{"compound": "ordered Ba₀.₅Ca₀.₅AuAs₀.₇₅P₀.₂₅", "space_group": "Cm, #8", "system": "at 1 GPa", "method": "PET-MAD-S 1.6 (machine-learned potential)", "lowest zone-centre optic mode frequency (negative when imaginary) [cm⁻¹]": 45.74}
{"compound": "MgCuTeF", "space_group": "P4/nmm, #129", "method": "HSE06", "remark": "without LO-TO splitting", "top zone-centre optical mode [cm⁻¹]": 298}
{"compound": "Au2Br3Cl", "space_group": "Pm", "method": "r2SCAN+D3(BJ)", "lowest zone-centre optic mode frequency (negative when imaginary) [cm⁻¹]": 16.76}
{"compound": "SnMo2S5Se", "space_group": "Cm", "system": "-3% biaxial strain in the (001) plane", "method": "r2SCAN+rVV10", "lowest zone-centre optic mode frequency (negative when imaginary) [cm⁻¹]": 79.44}